Computed values

tetragonal MnFeP (P4/nmm); LDA; net magnetization 0.00 μB per atom